Simulation summary

interstitial O in amorphous In-Ga-Zn oxide (In:Ga:Zn = 1:3:6), at a site where it rests at charge 0 as a peroxide ion, with O bonded to Ga at 1.92 Å, Zn at 2.02 Å, and O bonded to Zn at 2.05 Å, Zn at 2.06 Å, In at 2.65 Å, Fermi level at the conduction band minimum, against ½O2 by HSE (remark: a learned potential made the glass; not checked against measurements, and a related check on crystals missed; one site in one model; a lower form exists) → formation energy (charge -2) -1.14 eV
reaction C2H2* → 2 CH* on Ru/Si-terminated CsCl-type RuSi(110) precovered with 14.4 Si per nm², 0.97 nm² cell by harmonic transition-state theory on RPBE//rev-vdW-DF2 (remark: the barrier may be too high, as the path starts above the reactants' lowest state; the surface itself rearranges) → log10 of the reaction probability per collision from the gas (300 °C) -6.3
alpha-quartz SiO<sub>2</sub> [P3<sub>2</sub>21, No. 154], B<sub>Si</sub>-K<sub>i</sub> associate, charge 0 by r²SCAN → Bader charge of O (one atom 3.2 Å from the defect's centre) -1.63 e, Bader charge of Si (one atom 3.3 Å from the defect's centre) 3.23 e, Bader charge of O (one atom 3.3 Å from the defect's centre) -1.62 e, Bader charge of O (one atom 3.7 Å from the defect's centre) -1.63 e, Bader charge of Si (one atom 3.9 Å from the defect's centre) 3.23 e, Bader charge of Si (one atom 4.0 Å from the defect's centre) 3.23 e
OH/H-terminated Si<sub>0.5</sub>Ge<sub>0.5</sub>(100) (OH on Si and H on Ge of each dimer, alternating sides along the row), surface O atom (bonded to Si, and to Ti of the adsorbate; level with the adsorbate-free surface's top heavy atom) beside the adsorbed product of the step O-H* + TiCl4 → O-TiCl3* + HCl, coverage 0.82 per nm² by HSE06 ΔSCF on r2SCAN+rVV10 geometries (remark: its lab check passed, but had no case like this; one random arrangement of the alloy; the product may have lower forms; less sure, as electrons probably drifted into a level that the hole pulls down) → core-level O 1s binding energy (from the vacuum level of the adsorbate-free surface, calibrated to one measured line) 536.09 eV
Si(100)-2×1 with the dangling bond of every dimer atom saturated by one H, etch step (*Si)2(*SiH)SiI + I2(g) → (*Si)(*SiH)SiI2 + *SiI (I2 breaking the Si-Si back bond), 1.18 nm² cell by transition-state theory on r2SCAN+rVV10 (remark: this method missed its lab check on barriers; a lower path may exist) → log10 of the rate of crossing the barrier in s⁻¹ (from the gas at 1 Torr, per free site, 25 °C) -18.4, log10 of the rate of crossing the barrier in s⁻¹ (from the gas at 1 Torr, per free site, 250 °C) -9.8, log10 of the rate of crossing the barrier in s⁻¹ (from the gas at 1 Torr, per free site, 600 °C) -5.1, log10 of the rate constant of crossing the barrier in s⁻¹ (from the adsorbed state, 25 °C) -14.0, log10 of the rate constant of crossing the barrier in s⁻¹ (from the adsorbed state, 250 °C) -2.7, log10 of the rate constant of crossing the barrier in s⁻¹ (from the adsorbed state, 600 °C) 3.3
clean Ge(100)-p(2×2) buckled-dimer surface after addition of 3.1 Br atoms per nm², recoil ejection of Br from the surface, kick along the outward normal to the Br atom, which has 1 Br-Ge bond to the surface and is outermost, 1.28 nm² cell at 0 K by r²SCAN → length of its Br-Ge bond to the surface (before the kick) 2.33 Å, Bader charge of the kicked Br (before the kick) -0.44 e
am-In<sub>2</sub>O<sub>3</sub>, O atom (bonded to 3 In; 3.78 Å from the defect) at an O vacancy holding two H (charge +2; as one H on metal and a hydroxyl; the missing O was bonded to 4 In; nearest metals In at 2.0 Å, In at 2.3 Å, In at 2.4 Å, In at 2.9 Å and In at 4.0 Å) by HSE06 on r2SCAN geometries (remark: such values missed their lab check; a learned potential made the glass) → quadrupole coupling C_Q of ¹⁷O 4.21 MHz
bilayer of a-SiO<sub>2</sub> on top of a-InGaZnO<sub>4</sub>, Ga atom (bonded to 5 O at 1.87 to 2.07 Å; bonded to the added O; 2.9 Å into the amorphous InGaZnO4 from the interface) at interstitial O (charge -2; 4.4 Å into the amorphous InGaZnO4 from the interface) in a stack by HSE06 ΔSCF (remark: atoms' shifts narrowly missed their lab check; one small model of the interface; atoms move off their sites) → core-level Ga 2p binding-energy shift (relative to the mean line inside the amorphous InGaZnO4 without the defect) -0.98 eV
ferroelectric LiNbO3 [R3c], Re on Li's site by HSE (remark: a charge may not be stable) → emission width at 300 K (hole capture at charge +3) 0.74 eV
MoSi2 [I4/mmm], cleavage through a sheet of Ru on Mo sites in the (001) plane, C11b structure, 2.44 Ru per nm² or 1 per 4 primitive cells of the plane, neutral cell, cut between atomic planes 1.33 Å apart, with Si outermost on both sides by RPBE on rescaled r2SCAN geometries (remark: not checked against measurements) → change in the relaxed work of separation per Ru atom (its segregation energy from the crystal to the new surface, negative if it embrittles) -0.75 eV, relative change in the relaxed work of separation (from the pure crystal's) -6.6 %, relaxed work of separation (both faces together) 4.06 J/m²
regular La–O bond near the interface between amorphous SiO<sub>2</sub> and amorphous La<sub>2</sub>O<sub>3</sub> on top of it, 0.1 Å into the amorphous SiO2 from interface 1, total charge 0, reaction: La-O + H2O → La-OH + H-O by r²SCAN (remark: one path at one site in one model; the bonds that change differ from those named; an end point may not be fully relaxed; not checked against measurements) → forward barrier 2.72 eV, reverse barrier 0.16 eV, reaction energy (final less initial state) 2.56 eV
hexagonal NbN [P-6m2, No. 187], Ir<sub>N</sub> by r²SCAN (remark: not checked against measurements) → solution energy (against bulk Ir and N2) 9.58 eV